S2 Tl1 Y1 (R-3m) by r2SCAN+rVV10, averaged at 300 K → average effective mass of holes 0.36 m_0
Na2 O3 Pb2 (C2/c) by r2SCAN, averaged at 300 K → average effective mass of holes 3.59 m_0
thenardite-type cadmium orthosilicate by a calculation of effective masses (r2SCAN on HSE06's structure, without spin-orbit coupling) → average effective mass of holes 3.75 m_0, electron effective mass for density of states calculations 0.32 m_0, electron effective mass in the lightest direction 0.29 m_0, maximum directional electron effective mass 0.35 m_0, energy separation to the next conduction band at the CBM 3.74 eV, DOS effective mass md* for holes 5.29 m_0
Ca1 H4 I2 Si2 (P3m1) by r2SCAN, averaged at 300 K → average effective mass of holes 0.55 m_0
delafossite AgFeO2 (R-3m) by r2SCAN+U, averaged at 300 K → average effective mass of holes 1.76 m_0
As2 Li8 Te1 (Immm) by r2SCAN, averaged at 300 K → average effective mass of holes 0.59 m_0
ordered ZnSiSb0.75As1.25 (P1) by r2SCAN, averaged at 300 K → average effective mass of holes 0.31 m_0
molybdenum sulfoselenide (MoSeS) (P6_3mc) by a calculation of effective masses (r2SCAN on HSE06+D3's structure, without spin-orbit coupling) → average effective mass of holes 0.74 m_0, electron effective mass for density of states calculations 1.72 m_0, electron effective mass in the lightest direction 0.47 m_0, maximum directional electron effective mass 0.57 m_0, energy separation to the next conduction band at the CBM 0.97 eV, DOS effective mass md* for holes 0.76 m_0